Computed values

When a surface Si atom (bonded to 3 N, and to Cl of the adsorbate; 0.3 Å above the adsorbate-free surface's top heavy atom; one of 2 alike) beside intact adsorbed BCl3 on clean β-Si₃N₄(101̄0) surface (coverage 0.76 per nm²) is calculated with r2SCAN+rVV10 (remark: at best metastable, as a reacted form is lower; a bond of the surface opens), the shortest Si–N bond length is 1.64 Å, the d_max(Si–N) is 1.78 Å and the bond length between surface Si and adsorbate Cl is 2.20 Å.